{"compound": "Ti2Au2C", "space_group": "R-3m", "method": "DFT-LDA", "density of states within about 0.2 eV of the Fermi level [states/eV per atom]": 0.464}
{"compound": "Ta3Mo", "space_group": "I4/mmm", "method": "r2SCAN+SOC", "density of states within about 0.2 eV of the Fermi level [states/eV per atom]": 1.029}
{"compound": "Zr2MoGe2", "space_group": "P4/mbm", "system": "(100) face, film thickness 6.8 Å", "method": "r2SCAN+SOC", "density of states within about 0.2 eV of the Fermi level [states/eV per atom]": 0.949}
{"compound": "RhSn2", "system": "(101)-cut slab, t ≈ 11 Å, outermost Sn atoms replaced with Ge", "method": "DFT (r2SCAN)", "density of states within about 0.2 eV of the Fermi level [states/eV per atom]": 0.511}
{"compound": "Pt3Cu4", "space_group": "R3m", "system": "(11-20) face, film thickness 5.3 Å", "method": "DFT (r2SCAN)", "density of states within about 0.2 eV of the Fermi level [states/eV per atom]": 0.738}
{"compound": "half-Heusler YbPdBi", "method": "DFT (PBEsol)", "density of states within about 0.2 eV of the Fermi level [states/eV per atom]": 6.036, "mean Fermi velocity [10⁵ m/s]": 0.522}
{"compound": "Ca2Cu3O5", "space_group": "Cmmm", "system": "(100) face, film thickness 3.8 Å", "method": "hybrid DFT (HSE06)", "density of states within about 0.2 eV of the Fermi level [states/eV per atom]": 0.254}
{"compound": "AgCu4Al2", "space_group": "I4/mmm", "method": "vdW-DF2", "density of states within about 0.2 eV of the Fermi level [states/eV per atom]": 0.249}
{"compound": "Pd5Ag2", "space_group": "C2/c", "system": "(110) face, film thickness 9.0 Å", "method": "DFT-LDA", "density of states within about 0.2 eV of the Fermi level [states/eV per atom]": 1.498}
{"compound": "Mg4Zr5", "space_group": "I4/mmm", "method": "HSE12s", "density of states within about 0.2 eV of the Fermi level [states/eV per atom]": 0.912}
{"compound": "Sc2ZnAl2", "space_group": "P4/mbm", "system": "(100) surface, 13.1 Å film", "method": "DFT-LDA", "density of states within about 0.2 eV of the Fermi level [states/eV per atom]": 0.826}
{"compound": "ZrTi4Fe5", "space_group": "P4/mmm", "system": "(110) face, film thickness 6.3 Å", "method": "DFT (r2SCAN)", "remark": "doubtful", "density of states within about 0.2 eV of the Fermi level [states/eV per atom]": 0.835, "spin polarisation near the Fermi level [%]": -28.99, "largest spin moment on one atom [μB]": 2.423}
{"compound": "YZn3", "system": "(001) film, about 10 Å thick, with Hg for the outermost Zn", "method": "hybrid DFT (HSE06)", "density of states within about 0.2 eV of the Fermi level [states/eV per atom]": 0.415}
{"compound": "Ti4FeRh", "space_group": "P4/mmm", "method": "DFT (r2SCAN)", "density of states within about 0.2 eV of the Fermi level [states/eV per atom]": 0.764}
{"compound": "Au3CuIn", "space_group": "Pmmn", "system": "(100) face, film thickness 8.3 Å", "method": "DFT (PBEsol)", "remark": "doubtful", "density of states within about 0.2 eV of the Fermi level [states/eV per atom]": 0.373}
{"compound": "CaLaInGa", "space_group": "F-43m", "system": "(110) face, film thickness 8.0 Å", "method": "DFT (r2SCAN)", "density of states within about 0.2 eV of the Fermi level [states/eV per atom]": 0.670}